Calculated properties

At the Eliashberg theory (on r2SCAN's linear response, with PBEsol's spin-orbit correction) level, LuZrN2 [R-3m] shows an intrinsic coherence length ξ0 (r²SCAN, SOC-corrected where applicable) of 321 nm, a λ × mean-squared phonon energy from r2SCAN (SOC correction included, if any) of 965 meV² and an electron-phonon-coupling-weighted log-average phonon energy of 35.3 meV.
At the Eliashberg theory (on r2SCAN's linear response, with PBEsol's spin-orbit correction) level, HfTa2C3 [Immm] shows an intrinsic coherence length ξ0 (r²SCAN, SOC-corrected where applicable) of 126 nm, a λ × mean-squared phonon energy from r2SCAN (SOC correction included, if any) of 1170 meV² and an α²F-weighted log-average phonon energy from r2SCAN, including any correction for SOC of 23.9 meV.
At the Eliashberg theory (on r2SCAN's linear response, with PBEsol's spin-orbit correction) level, Au2Sb3 [P63/mmc] (spin-orbit: if heavy) shows an intrinsic coherence length ξ0 (r²SCAN, SOC-corrected where applicable) of 200 nm, a r2SCAN pairing gap variation over the Fermi surface, with spin-orbit correction if any of 38 % and a λ × mean-squared phonon energy from r2SCAN (SOC correction included, if any) of 70 meV².